gaseous MnO⁺, quintet, cation of: manganese monoxide by ωB97M-V//ωB97X-D3(BJ) (remark: spin-contaminated) => electronic energy at spin multiplicity 7 referenced to multiplicity 5 0.46 eV
substrate-free 1L 2H-MoTe₂ with one Te adatom by DFT-HSE06 (remark: may be a broken-symmetry spin state; such sites, shapes and spins missed their lab check) => total magnetic moment (spin only) in charge state -1 1 Bohr magnetons
bare (100) face of TiN, MoCl5 adsorbed on a full inhibitor layer of 1,3-dimethylimidazol-2-ylidene (bound by IMe → C5H7N2* + ½ H2; 3.4 per nm²), less one molecule per cell,, 1.78 nm² cell by transition-state theory on r2SCAN+rVV10 (remark: not checked against measurements; its electronic state is in doubt; with estimated vibrations) => Arrhenius activation energy for molecular desorption (400 °C) 5.85 eV, log10 of the pre-exponential factor for molecular desorption in s⁻¹ at 400 °C 19.3, base-10 logarithm of the rate constant for desorption of the intact molecule in s⁻¹ at 250 °C -37.1, base-10 logarithm of the rate constant for desorption of the intact molecule in s⁻¹ at 400 °C -24.5, base-10 logarithm of the rate constant for desorption of the intact molecule in s⁻¹ at 550 °C -16.5
W_2 on tetragonal W₂N (β-Mo₂N type), clean (001) surface, lowest form found, unreacted with the surface by DFT-PBEsol (remark: the same calculation in r2SCAN+rVV10 missed its lab check; rests on an intact structure that is metastable against reacting with the surface; the surface is metastable, as it has a lower form) => per-atom dissociation energy of the supported cluster into isolated adatoms 0.26 eV, energy cost of splitting off one atom as an isolated adatom 0.52 eV, excess energy per atom relative to the bulk metal 2.23 eV, average binding energy per atom of the supported cluster, free-atom reference (positive = bound) 6.92 eV
Ta/InSe monolayer with one upper-face Se monovacancy (one Ta atom, no substrate) by RPBE on r2SCAN+rVV10 geometries (remark: the same calculation in r2SCAN+rVV10 missed its lab check; a lower state that displaces an atom of the sheet isn't counted) => E_ads at the most favorable site, referenced to the isolated atom, positive for binding 4.18 eV, relative energy of the deepest site (zero: adatom on pristine sheet) 0.12 eV
Sm-doped polar orthorhombic HfO₂ (Pca2₁) with Sm on 6.25% of cation sites and charge-compensating vacancies on 1.56% of O sites, stress-free, one quasi-random Hf30Sm2O63 cell by DFT-PBEsol => orientationally averaged static dielectric constant, clamped cell 22.7, εaa(0) at fixed strain, a being the long axis 20.1, static dielectric constant along b at fixed strain 24.5, static relative permittivity εr along the polar c-axis at constant strain 23.5
scandium trialuminide (space group Pm3̄m), interstitial Cl atom (Clᵢ), most stable site, Cl next to 4 Al and 2 Sc, host Al displaced off the lattice sites, Cl taken from Cl2 gas by DFT-r2SCAN (remark: not checked against measurements) => E_sol (no ZPE) 3.34 eV, E_sol (with ZPE) 3.36 eV
F at an interstitial site in a-Ga₂O₃, mean over sites, Fermi level at the conduction band minimum, against ½F2 by HSE06 (relaxed in HSE06) (remark: a learned potential made the glass; not checked against measurements) => E^f (q = -1) -3.68 eV
reaction Sn(NCO)₄(g) + e⁻ → Sn(NCO)₃⁺(g) + NCO⁻(g) + e⁻ by PBE0-D3(BJ)//ωB97X-D3(BJ) (remark: not checked against measurements) => 0 K thermochemical limit for the reaction 8.65 eV
dissociative (e,2e) reaction of gas-phase AsOCl leading to neutral AsO and the Cl⁺ ion by PBE0-D3(BJ)//ωB97X-D3(BJ) (remark: not checked against measurements) => 0 K thermochemical limit for the reaction 16.45 eV
missing O atom near the interface of amorphous SiO₂ with amorphous InGaZnO₄, 5.6 Å into the amorphous SiO2 from interface 2, at a site bonded to 2 Si by HISS (remark: one site in one model; not converged with the cell's size; the same calculation in HSE06 missed its lab check) => defect effective U parameter centered on charge state +1 -3.57 eV
Si(001)-(2×1):H with one Sn atom in the nearest like top-layer position not directly bonded to the reaction site, which is itself not part of the H coverage, reaction Si2H6(g) → SiH3* + SiH3* (dissociative adsorption) at the two atoms of one dimer (bare Si and bare Si), 2.36 nm² cell by rev-vdW-DF2//r2SCAN+rVV10 (remark: r2SCAN+rVV10 missed its lab check on barriers) => activation barrier from the adsorbed state 0.53 eV, apparent barrier referenced to separated reactants 0.10 eV, reverse barrier 2.59 eV, energetic span of the reaction path (largest rise from any state to a later one) 0.53 eV
gallium zinc oxide (amorphous, 1 Ga per 2 Zn), Ga atom (bonded to 4 O; 3.84 Å from the defect) at an O vacancy (charge 0; the missing O was bonded to 2 Ga and 2 Zn; nearest metals Ga at 1.6 Å, Ga at 1.7 Å, Zn at 2.6 Å, Zn at 2.8 Å and Zn at 3.3 Å) by LAK on r2SCAN geometries (remark: such values missed their lab check; a learned potential made the glass; includes a lasting rearrangement of the glass) => ⁷¹Ga QCC (C_Q) -7.3 MHz
elemental silicon, pair made of a Si vacancy and substitutional Te (Va(Si)–Te(Si)), net spin 1 μB at charge +1 and 2 μB at charge 0 by HISS (remark: the spin is unsure; the carrier changes its orbital on the way; from an extrapolated curve; such barriers missed their lab check, and real ones can be far lower) => ΔEb for electron capture, q = +1 (classical, from potential energy curves along the configuration coordinate) 0.31 eV
gas-phase dissociation Co(acac)3⁻ → Co(acac)2⁻ + acac, acac: acetylacetonato by ωB97M-V//ωB97X-D3(BJ) (remark: not checked against measurements; a ground state's spin is unsure) => ΔE_diss(0 K) 3.95 eV
Mn_2/c-TaN(100) (clean surface, distorted cubic substrate), lowest flat-lying form by DFT-PBEsol (remark: a soft, vacancy-free slab, unlike the real crystal) => shortest Mn-Mn distance in the cluster 2.60 Å, d_min to surface N 1.88 Å, total Bader charge of the cluster 0.35 e, net Hirshfeld spin moment of the cluster 7.4 Bohr magnetons, energy to detach the cluster from the support with its shape held frozen (positive if bound) 4.93 eV
IGZO (space group R3m), Hf at the In position (Hf(In)), in the growth that favours it most, with chemical potentials relative to the elements of -5.26 eV for Hf and -0.02 eV for In by r2SCAN with HSE06 band edges + a hydrogenic model with r2SCAN's band mass (remark: not checked against measurements) => ΔEf(q = 0) with the Fermi energy at the VBM 0.67 eV
gas-phase reaction SiBr(NMe2)3 → SiBr(NMe2)2 + NMe2 by a collision-limit estimate on CCSD(T)//PBE0-D3(BJ) (remark: not checked against measurements) => upper limit of log10 k∞ (k∞ in s⁻¹) at 200 °C -25.2, upper limit of log10 k∞ (k∞ in s⁻¹) at 300 °C -17.3, upper limit of log10 k∞ (k∞ in s⁻¹) at 400 °C -11.8
aqueous [Au(C3H3O4)(OH)(H2O)2]⁺, square planar, singlet, ligand bound by 1 carboxyl O, protonated at carboxyl O; ligand, in any protonation state: malonate by ωB97M-V/SMD//B3LYP-D4 with no outer waters => highest occupied MO energy -10.984 eV, lowest unoccupied MO energy (orbital may be spatially diffuse) -1.632 eV, solvation free energy (continuum model) -349.7 kJ/mol, magnitude of the dipole moment with the center of mass as origin 7.36 D
aqueous conversion of [Zn(C4H4O6)(H2O)5] (octahedral, singlet, ligand bound by 1 carboxyl O, protonated at alcohol O ×2) to [Zn(C4H4O6)(H2O)4] (octahedral, singlet, ligand bound by 2 carboxyl O, protonated at alcohol O ×2), balanced by liquid water; ligand, in any protonation state: L-tartrate by ωB97M-V/SMD//B3LYP-D4 with no outer waters (remark: not checked against measurements) => standard Gibbs energy change (ΔG°, 25 °C) 1.0 kJ/mol
Y-doped polar orthorhombic Hf₀.₅Zr₀.₅O₂ (Pca2₁) with Y on 6.25% of cation sites and charge-compensating vacancies on 1.56% of O sites, (111) film at +3% biaxial strain, one quasi-random Hf15Zr15Y2O63 cell, single domain, axis 1 the long one and 3 along the polarization as counted from fluorite by DFT-PBEsol (remark: not checked against measurements) => stiffness coefficient C11 224 GPa, stiffness coefficient C22 330 GPa, stiffness coefficient C33 340 GPa, stiffness coefficient C23 92 GPa, stiffness coefficient C13 53 GPa, stiffness coefficient C12 65 GPa
a-In–Ga–Zn–O with cation ratio In:Ga:Zn = 5:1:3, In atom (bonded to 6 O; 3.41 Å from the defect) at an O vacancy holding one H (charge -1; as H on metal; the missing O was bonded to 3 In and 1 Zn; nearest metals In at 1.7 Å, Zn at 2.1 Å, In at 2.5 Å, In at 2.6 Å and In at 3.4 Å) by LAK on r2SCAN geometries (remark: such values missed their lab check, which had only other elements; a learned potential made the glass; it may ionize in a larger cell; metals trap two of the electrons, and in HSE06 such forms are almost never as stable as charge +1) => QCC C_Q for In-115 -271 MHz
zinc(II) oxide (space group P6₃mc), I2 stacking fault on (0001), under 3% tensile strain along the plane's normal, counting the work against that constant stress, repeated every 48 Å by HSE06 on r2SCAN geometries (remark: not checked against measurements) => theoretical bandgap narrowing 0.042 eV, valence band maximum relative to that of the perfect crystal 0.022 eV, conduction band minimum relative to that of the pristine bulk -0.019 eV, theoretical reference band gap, defect-free bulk 2.428 eV
monoclinic HfO₂(1̄11) hydroxylated to 2.3 bridged and 2.3 terminal OH groups/nm², Br atom (in Br2Hf; bonded to Hf) of the adsorbed product of the step O-H* + O-HfBr3* → (O)2HfBr2* + HBr (earlier: HfBr4 binds at O-H and loses Br as HBr), coverage 0.76 per nm² by r2SCAN ΔSCF on r2SCAN+rVV10 geometries (remark: not checked against measurements; the product may have lower forms) => Br 3d5/2 binding energy shift relative to Br bonded to Hf in gas-phase HfBr₄ -2.30 eV, initial-state part of BE(Br 3d5/2) − BE(3d5/2 of Hf-bonded Br in HfBr₄ gas) -1.49 eV, final-state component ΔE_final of the Br 3d5/2 shift from Br bonded to Hf in HfBr₄ gas -0.81 eV
Mo(111) with adsorbed SiF₂ by detailed balance with unit sticking on optB88-vdW//rev-vdW-DF2 (remark: the same calculation in rev-vdW-DF2 missed its lab check on binding energies) => log10 k_des (s⁻¹) at 200 °C -12.8, log10 k_des (s⁻¹) at 300 °C -7.6, log10 k_des (s⁻¹) at 400 °C -4.0
clean W(110), reaction MoO2Cl2 → MoO2Cl* + Cl* at a full inhibitor layer of butanethiol (bound by BuSH → C4H9* + S* + ½ H2; 2.7 per nm²), 1.48 nm² cell, gas at 10 Pa by transition-state theory on optB88-vdW//r2SCAN+rVV10 (remark: not checked against measurements; from a constrained structure, not a true saddle; the adsorbed precursor is ionized, so this holds only at about one per cell; the inhibitors move aside, over an unknown barrier; the top may be a constrained point on the way into the layer; with estimated vibrations) => base-10 logarithm of the per-site net rate in s⁻¹ at 250 °C, assuming no competing reactions -1.2, base-10 logarithm of the per-site net rate in s⁻¹ at 400 °C, assuming no competing reactions -1.1, base-10 logarithm of the per-site net rate in s⁻¹ at 550 °C, assuming no competing reactions -1.3
hydroxylated m-ZrO₂(1̄11), OH_br density = 4.5 nm⁻² (br = bridging), reaction O-H* + O-HfCl3* → (O)2HfCl2* + HCl (later ligand exchange; following O-H* + HfCl4 → O-HfCl3* + HCl; the grafted Hf is bonded to two O and one OH of the surface), 1.33 nm² cell by r2SCAN+rVV10 (remark: this method missed its lab check on barriers; the saddle may be that of another motion) => barrier height 1.63 eV, reverse activation barrier measured from the adsorbed final state 0.09 eV, energetic span of the reaction path, desorption included (largest rise from any state to a later one) 2.21 eV
wurtzite Al₀.₆₇Sc₀.₃₃N containing 16.7 at.% gallium relative to total cations, (0001) film at -1% biaxial strain, one quasi-random Al24Sc16Ga8N48 cell by DFT-r2SCAN (remark: not checked against measurements) => cell parameter a 3.240 Å, unit-cell parameter c 5.123 Å
gas-phase dissociative ionization e⁻ + Mg(NH2)(OtBu) → Mg(OtBu) + NH2⁺ + 2 e⁻ by ωB97M-V//ωB97X-D3(BJ) (remark: not checked against measurements) => 0 K thermochemical limit for the reaction 14.74 eV
4H-carborundum, native C interstitial (Cᵢ), 4H polytype, charge 0, Cs symmetry, atom: the defect's C, with 1 C and 2 Si as neighbours by DFT-r2SCAN (remark: the ground state's spin is unsure) => single-atom spring constant k_max along the stiffest direction with all other atoms clamped 51.8 eV/Å², on-site IFC (intermediate axis, other atoms fixed) 38.3 eV/Å², on-site force constant along the softest direction (all other atoms fixed) 4.95 eV/Å²
the reaction Al(CH2CHCH2)(N(CH3)2)2* → Al(N(CH3)2)2* + CH2CHCH2* on Al/Ir-terminated IrAl(110) by optB88-vdW//rev-vdW-DF2 (remark: the same calculation in rev-vdW-DF2 missed its lab check) => ETS − EIS, with the adsorbed reactant as initial state 0.84 eV, apparent activation energy relative to the gas-phase reactant -2.83 eV
tetragonal P42/nmc Hf₀.₅Zr₀.₅O₂ with Ce substituting 37.5% of the cations, stress-free, one quasi-random Ce12Hf10Zr10O64 cell by r2SCAN+rVV10 => cell volume per cation 35.84 Å3